First-principles data

amorphous SiO2 surface with a coverage of 4.1 OH/nm², etch step (*O)2SiF2 + CH2F2(g) → (*O)SiF3 + *OCH2F (CH2F2 breaking the Si-O back bond; once the site has reacted with 1 HF), at the Si that starts bonded to F at 1.57, F at 1.58, O at 1.60 and O at 1.61 Å, whose 1.61 Å bond breaks, 1.45 nm² cell | transition-state theory on HSE06-D3(BJ)//r2SCAN+rVV10 with a ωB97M-V cluster correction (remark: r2SCAN+rVV10 missed its lab check on barriers; one patch of a glass that a learned potential made; one site of one small amorphous model; the surface is metastable, as it has a lower form) | common logarithm of the rate in s⁻¹ per empty site for crossing the barrier from the gas at 1 Torr and 25 °C: -33.4 | common logarithm of the rate in s⁻¹ per empty site for crossing the barrier from the gas at 1 Torr and 250 °C: -18.6 | common logarithm of the rate in s⁻¹ per empty site for crossing the barrier from the gas at 1 Torr and 600 °C: -10.4 | common logarithm of the rate coefficient in s⁻¹ for crossing the barrier from the adsorbed state at 25 °C: -29.7 | common logarithm of the rate coefficient in s⁻¹ for crossing the barrier from the adsorbed state at 250 °C: -12.1 | common logarithm of the rate coefficient in s⁻¹ for crossing the barrier from the adsorbed state at 600 °C: -2.6
otherwise H-covered Si(110), reaction SiHCl3(g) → SiHCl2* + Cl* (dissociative adsorption) at two bonded surface atoms (bare Si and bare Si), 1.25 nm² cell | transition-state theory on HSE06-D3(BJ)//r2SCAN+rVV10 (remark: r2SCAN+rVV10 missed its lab check on barriers) | lg(r/s⁻¹) per free surface site, gas → TS, 1 Torr, 400 °C: 3.0 | lg(r/s⁻¹) per free surface site, gas → TS, 1 Torr, 600 °C: 2.6 | lg(r/s⁻¹) per free surface site, gas → TS, 1 Torr, 800 °C: 2.4 | lg(r/s⁻¹) per free surface site, gas → TS, 1 Torr, 1000 °C: 2.3 | log10 of the rate coefficient in s⁻¹ for crossing the barrier out of the adsorbed state at 400 °C: 10.4 | log10 of the rate coefficient in s⁻¹ for crossing the barrier out of the adsorbed state at 600 °C: 10.7
clean anatase TiO2(101), etch step NF3(g) → F (on 1 Ti) + F (on 2 Ti) + NF (on 1 O), which frees NOF (NF3 breaking its N-F bond), 1.16 nm² cell | transition-state theory on RPBE//r2SCAN+rVV10 (remark: not checked against measurements) | log10 of the pseudo-first-order rate constant in s⁻¹ per free site, from the gas at 1 Torr and 25 °C: -14.9 | log10 of the pseudo-first-order rate constant in s⁻¹ per free site, from the gas at 1 Torr and 250 °C: -7.8 | log10 of the pseudo-first-order rate constant in s⁻¹ per free site, from the gas at 1 Torr and 600 °C: -3.8
Si(001)-(2×1):H with one Sn atom immediately below the reaction site, which is itself not part of the H coverage, reaction SiH2Cl2(g) → SiH2Cl* + Cl* (dissociative adsorption) at the two atoms of one dimer (bare Si and bare Si), 2.36 nm² cell | transition-state theory on RPBE//r2SCAN+rVV10 (remark: r2SCAN+rVV10 missed its lab check on barriers) | lg(r/s⁻¹) per free surface site, gas → TS, 1 Torr, 400 °C: -1.0 | lg(r/s⁻¹) per free surface site, gas → TS, 1 Torr, 600 °C: -0.4 | lg(r/s⁻¹) per free surface site, gas → TS, 1 Torr, 800 °C: 0.0 | lg(r/s⁻¹) per free surface site, gas → TS, 1 Torr, 1000 °C: 0.3
hydrogen-passivated Ge(100)-2×1 surface with one hydrogen atom on each dimer atom, etch step (*Ge)2(*GeH)GeH + HCl(g) → (*Ge)2GeHCl + *GeH2 (HCl breaking the Ge-Ge dimer bond), 1.28 nm² cell | transition-state theory on HSE06-D3(BJ)//r2SCAN+rVV10 (remark: r2SCAN+rVV10 missed its lab check on barriers; a lower path may exist) | common logarithm of the rate in s⁻¹ per empty site for crossing the barrier from the gas at 1 Torr and 25 °C: -18.1 | common logarithm of the rate in s⁻¹ per empty site for crossing the barrier from the gas at 1 Torr and 250 °C: -8.9 | common logarithm of the rate in s⁻¹ per empty site for crossing the barrier from the gas at 1 Torr and 600 °C: -3.9 | common logarithm of the rate coefficient in s⁻¹ for crossing the barrier from the adsorbed state at 25 °C: -12.3 | common logarithm of the rate coefficient in s⁻¹ for crossing the barrier from the adsorbed state at 250 °C: -2.0
pseudomorphic Si0.5Ge0.5(001)-2×1 on the Si lattice (−2.0% strain), with co-adsorbed H on sites surrounding the reaction site, reaction SiHCl3(g) → SiHCl2* + Cl* (dissociative adsorption) at the two atoms of one dimer (bare Si and bare Si), 2.36 nm² cell | transition-state theory on ωB97M-V//r2SCAN+rVV10 (remark: r2SCAN+rVV10 missed its lab check on barriers; one random arrangement of the alloy) | lg(r/s⁻¹) per free surface site, gas → TS, 1 Torr, 400 °C: 2.4 | lg(r/s⁻¹) per free surface site, gas → TS, 1 Torr, 600 °C: 2.2 | lg(r/s⁻¹) per free surface site, gas → TS, 1 Torr, 800 °C: 2.1 | lg(r/s⁻¹) per free surface site, gas → TS, 1 Torr, 1000 °C: 2.0 | log10 of the rate coefficient in s⁻¹ for crossing the barrier out of the adsorbed state at 400 °C: 9.7 | log10 of the rate coefficient in s⁻¹ for crossing the barrier out of the adsorbed state at 600 °C: 10.2
monolayer MoS2, with one top S in 16 missing, etch step HBr(g) → Br (on 1 Mo) + H (on 2 Mo) (HBr splitting its H-Br bond, starting over Mo and S), 1.40 nm² cell | transition-state theory on HSE06-D3(BJ)//r2SCAN+rVV10 (remark: not checked against measurements) | log10 of the pseudo-first-order rate constant in s⁻¹ per free site, from the gas at 1 Torr and 25 °C: 0.3 | log10 of the pseudo-first-order rate constant in s⁻¹ per free site, from the gas at 1 Torr and 250 °C: 1.6 | log10 of the pseudo-first-order rate constant in s⁻¹ per free site, from the gas at 1 Torr and 600 °C: 2.4 | log10 of the unimolecular rate constant in s⁻¹ at 25 °C, adsorbed state to transition state: 3.4 | log10 of the unimolecular rate constant in s⁻¹ at 250 °C, adsorbed state to transition state: 7.3 | log10 of the unimolecular rate constant in s⁻¹ at 600 °C, adsorbed state to transition state: 9.4
H-covered InP(001), 2×2 reconstructed, reaction Al(CH3)3(g) + H* → Al(CH3)2* + CH4(g) (exchange with a surface group; the molecule's C atom bonds to the surface group's H atom, and the rest of the molecule stays on the surface) at a surface P atom, one H on each dimer, 1.39 nm² cell | transition-state theory on HSE06-D3(BJ)//r2SCAN+rVV10 (remark: not checked against measurements) | lg(r/s⁻¹) per free surface site, gas → TS, 1 Torr, 400 °C: 2.8 | lg(r/s⁻¹) per free surface site, gas → TS, 1 Torr, 550 °C: 2.4 | lg(r/s⁻¹) per free surface site, gas → TS, 1 Torr, 700 °C: 2.1 | log10 of the rate coefficient in s⁻¹ for crossing the barrier out of the adsorbed state at 400 °C: 6.2 | log10 of the rate coefficient in s⁻¹ for crossing the barrier out of the adsorbed state at 550 °C: 7.4 | log10 of the rate coefficient in s⁻¹ for crossing the barrier out of the adsorbed state at 700 °C: 8.2
HfF4(100) with one added HfF4 unit, ligand transfer F* + BCl3 → Cl* + BFCl2, which hands Cl to the added Hf atom (originally bonded to 6 F), 1.52 nm² cell | transition-state theory on HSE06-D3(BJ)//r2SCAN+rVV10 (remark: r2SCAN+rVV10 missed its lab check on barriers; a higher saddle may lie on the way) | log10 of the pseudo-first-order rate constant in s⁻¹ per free site, from the gas at 1 Torr and 150 °C: 3.6 | log10 of the pseudo-first-order rate constant in s⁻¹ per free site, from the gas at 1 Torr and 250 °C: 3.0 | log10 of the pseudo-first-order rate constant in s⁻¹ per free site, from the gas at 1 Torr and 350 °C: 2.7 | log10 of the unimolecular rate constant in s⁻¹ at 150 °C, adsorbed state to transition state: 8.1 | log10 of the unimolecular rate constant in s⁻¹ at 250 °C, adsorbed state to transition state: 9.2 | log10 of the unimolecular rate constant in s⁻¹ at 350 °C, adsorbed state to transition state: 10.0
clean GaAs(001)(2×4)-β2, reaction PH3(g) → PH2* + H* (dissociative adsorption) at the two atoms of one dimer (bare As and bare As), the dimer is a top one, 2.55 nm² cell | transition-state theory on r2SCAN+rVV10 (remark: this method missed its lab check on barriers) | lg(r/s⁻¹) per free surface site, gas → TS, 1 Torr, 400 °C: -4.1 | lg(r/s⁻¹) per free surface site, gas → TS, 1 Torr, 550 °C: -2.8 | lg(r/s⁻¹) per free surface site, gas → TS, 1 Torr, 700 °C: -2.0 | log10 of the rate coefficient in s⁻¹ for crossing the barrier out of the adsorbed state at 400 °C: 0.7 | log10 of the rate coefficient in s⁻¹ for crossing the barrier out of the adsorbed state at 550 °C: 2.8 | log10 of the rate coefficient in s⁻¹ for crossing the barrier out of the adsorbed state at 700 °C: 4.3
clean GaN(000-1)-2×2 with Ga adatoms, reaction H2(g) → H* + H* (dissociative adsorption; H goes to the N rest atom and H to the Ga adatom) at an adatom and the nearest rest atom (bare Ga and bare N), 1.05 nm² cell | transition-state theory on RPBE//r2SCAN+rVV10 (remark: r2SCAN+rVV10 missed its lab check on barriers) | lg(r/s⁻¹) per free surface site, gas → TS, 1 Torr, 700 °C: 1.4 | lg(r/s⁻¹) per free surface site, gas → TS, 1 Torr, 900 °C: 1.8 | lg(r/s⁻¹) per free surface site, gas → TS, 1 Torr, 1100 °C: 2.1
β-Si3N4(0001) surface with 6.0 F atoms and 6.0 NH groups per nm², etch step (*N)2(*NH)SiF + HF(g) → (*N)2SiF2···*NH2 (HF adding across the Si-N back bond (to *NH)), 1.50 nm² cell | transition-state theory on HSE06-D3(BJ)//r2SCAN+rVV10 (remark: r2SCAN+rVV10 missed its lab check on barriers) | common logarithm of the rate in s⁻¹ per empty site for crossing the barrier from the gas at 1 Torr and 25 °C: -15.7 | common logarithm of the rate in s⁻¹ per empty site for crossing the barrier from the gas at 1 Torr and 250 °C: -8.0 | common logarithm of the rate in s⁻¹ per empty site for crossing the barrier from the gas at 1 Torr and 600 °C: -3.9 | common logarithm of the rate coefficient in s⁻¹ for crossing the barrier from the adsorbed state at 25 °C: -9.2
clean Ge(001)-(2×1), reaction GeH4(g) → GeH3* + H* (dissociative adsorption; GeH3 goes to the Sn atom and H to the Ge atom) at neighbouring atoms of two dimers in one row (bare Ge and bare Sn), 2.56 nm² cell | transition-state theory on RPBE//r2SCAN+rVV10 (remark: r2SCAN+rVV10 missed its lab check on barriers) | lg(r/s⁻¹) per free surface site, gas → TS, 1 Torr, 300 °C: -4.2 | lg(r/s⁻¹) per free surface site, gas → TS, 1 Torr, 400 °C: -3.2 | lg(r/s⁻¹) per free surface site, gas → TS, 1 Torr, 500 °C: -2.4
clean bixbyite-type In2O3(111), etch step CF4(g) → CF3 (on 1 O) + F (on 2 In) (CF4 breaking its C-F bond), 1.78 nm² cell | transition-state theory on RPBE//r2SCAN+rVV10 (remark: not checked against measurements) | common logarithm of the rate in s⁻¹ per empty site for crossing the barrier from the gas at 1 Torr and 25 °C: -37.2 | common logarithm of the rate in s⁻¹ per empty site for crossing the barrier from the gas at 1 Torr and 250 °C: -20.2 | common logarithm of the rate in s⁻¹ per empty site for crossing the barrier from the gas at 1 Torr and 600 °C: -11.0
fluorinated (10-10)-oriented wurtzite ZnO, fluorine areal density 11.9×10¹⁴ cm⁻², ligand transfer F* + SiCl2(CH3)2 → Cl* + SiFCl(CH3)2, which hands Cl to a top Zn atom (originally bonded to 4 F and 1 O), 1.34 nm² cell | transition-state theory on ωB97M-V//r2SCAN+rVV10 (remark: r2SCAN+rVV10 missed its lab check on barriers; a higher saddle may lie on the way; the surface is metastable, as it has a lower form) | log10 of the pseudo-first-order rate constant in s⁻¹ per free site, from the gas at 1 Torr and 150 °C: 0.1 | log10 of the pseudo-first-order rate constant in s⁻¹ per free site, from the gas at 1 Torr and 250 °C: 0.1 | log10 of the pseudo-first-order rate constant in s⁻¹ per free site, from the gas at 1 Torr and 350 °C: 0.2 | log10 of the unimolecular rate constant in s⁻¹ at 150 °C, adsorbed state to transition state: 4.6 | log10 of the unimolecular rate constant in s⁻¹ at 250 °C, adsorbed state to transition state: 6.0 | log10 of the unimolecular rate constant in s⁻¹ at 350 °C, adsorbed state to transition state: 6.9
β-ZrF4 (100) facet, ligand transfer F* + SiCl2(CH3)2 → Cl* + SiFCl(CH3)2, which hands Cl to a top Zr atom (originally bonded to 6 F), 1.54 nm² cell | transition-state theory on RPBE//r2SCAN+rVV10 (remark: r2SCAN+rVV10 missed its lab check on barriers) | log10 of the pseudo-first-order rate constant in s⁻¹ per free site, from the gas at 1 Torr and 150 °C: -16.6 | log10 of the pseudo-first-order rate constant in s⁻¹ per free site, from the gas at 1 Torr and 250 °C: -13.4 | log10 of the pseudo-first-order rate constant in s⁻¹ per free site, from the gas at 1 Torr and 350 °C: -11.3